Crystal & Symmetry & Theory & Remark & Harmonic average of the effective mass of holes over crystal directions [m₀] \\
\hline
YScO4 & Cm & DFT (r2SCAN) & doubtful & 1.940 \\